Computed values

Q: What does r2SCAN shifted to the HSE06 gap give for monoclinic NaLiSnO3 in C2/m, #12?
A: The refractive index at long wavelengths is 1.78, the electronic permittivity is 3.17, the refractive index at 589 nm is 1.81, the birefringence at long wavelengths is 0.049, the birefringence at 589 nm is 0.053 and the Abbe number is 41.